Simulation summary

1. NaC (P-6m2): PET-OMat-S (machine-learned potential) energy relative to the I41/acd structure 2138 meV/atom